First-principles data

crystal & symmetry & case & functional & remark & result & expt. \\
\hline
triclinic Cs2 S1 Sb2 Se1 Te2 & P1, #1 & - & AM05 & - & harmonic average of the effective mass of holes over crystal directions 1.291 m_e & - \\
hexagonal Al2 In1 P3 & P6_322, #182 & (10-10) biaxial strain, ε = -3.6% & r2SCAN+rVV10 & - & electronic density of states near the Fermi level (within about 0.4 eV) 0.220 states/eV per atom; energy relative to the unstrained structure 27.06 meV/atom; average in-plane stress (tensile positive) -7.125 GPa & - \\
orthorhombic Ag2 Pd1 Pt1 & F222, #22 & - & vdW-DF3-opt1 & - & electronic density of states near the Fermi level (within about 0.4 eV) 0.776 states/eV per atom; ΔH_mix relative to PdAg (I41/amd) and PtAg (I41/amd) 0.781 meV/atom & - \\
rutile MgF2 & P42/mnm & - & DFT (PBEsol) & - & εs 5.4 & static permittivity = 5.5 \\
Rb3Cu2I5 & Immm & - & r2SCAN+rVV10 & - & average volume per atom 35.9 Å³ per atom & - \\
Zr2FeHg & P4/mmm & - & DFT (PBEsol) & - & isotropic aggregate VP 3.925 km/s; aggregate shear-wave velocity VS 1.508 km/s; elastic-constant Debye temperature TD 193.5 K & - \\
tetragonal Ba1 Se2 & I4/mcm, #140 & - & BLYP & - & theoretical energy gap 0.92 eV & - \\
ZnPbHg2SeTe3 & Pmm2 & - & hybrid DFT (HSE06) & without LO-TO splitting & maximum zone-center phonon frequency (no LO-TO splitting) 189 cm^-1 & - \\
monoclinic B2 Ga2 P5 Sb1 & Cm, #8 & - & hybrid DFT (HSE06) & - & heat of formation -0.12 eV per atom & - \\
rhombohedral Hg2 S2 Te3 Zn3 & R3m, #160 & (10-10) biaxial strain, ε = -1% & PET-OMat-S (machine-learned potential) & - & energy relative to the unstrained structure 1.446 meV/atom; average in-plane stress (tensile positive) -0.794 GPa & - \\
Ca2V2O7 & P-1 & +3% uniaxial strain along [010], other dimensions held & DFT (r2SCAN) & - & energy relative to the unstrained structure 5.081 meV/atom; uniaxial stress σ (positive in tension) 3.996 GPa & - \\
orthorhombic Ca1 Mg1 Si3 & Pmn2_1, #31 & - & PET-MAD-S 1.6 (machine-learned potential) & - & average volume per atom 22.6 Å³ per atom & - \\